InCdHg4Sr2 (R-3m), uniaxial strain ∥ [1-100]: +1.6%, transverse dimensions constant / PBEsol / theoretical energy gap 0.00 eV